Computed values

LaAlO₃ glass, reaction Al-O + NH3 → Al-NH2 + H-O of one molecule with one Al-O bond, one typical site, d(Al–O) = 1.81 Å, ∠Al–O–X = 94°, 97° and 158° to this bond, attacked Al coordination 4 O, leaving O coordination 2 Al + 2 La; r²SCAN+rVV10 (remark: not checked against measurements; a learned potential made the glass; other bonds change too; the search is unsure in glasses with a metal); energy of the molecular precursor state relative to the gas-phase molecule plus the empty glass 0.45 eV
InGaZnO₄ glass, reaction Zn-O + H2 → Zn-H + H-O of one molecule with one Zn-O bond, at one 1.99 Å bond picked for a low product, with the attacked Zn bonded to 4 O, and the leaving O to 1 Ga, 1 Zn and 1 In at angles of 100° and 116° to the bond; r²SCAN on r²SCAN+rVV10 geometries (remark: not checked against measurements; a learned potential made the glass; other bonds change too; the search is unsure in glasses with a metal; includes a lasting rearrangement of the glass); energy of the molecular precursor state relative to the gas-phase molecule plus the empty glass 0.93 eV